Calculated properties

When BaAlCuS3 (Cmcm) is calculated with PET-MAD-S 1.6 (machine-learned potential) (remark: without LO-TO splitting), the top zone-centre optical mode is 342 cm-1.
When tetragonal Ca2IrO4 (I4/mmm, No. 139) is calculated with HSE06 (remark: doubtful: the cell isn't fully relaxed; without LO-TO splitting), the top zone-centre optical mode is 788 cm-1.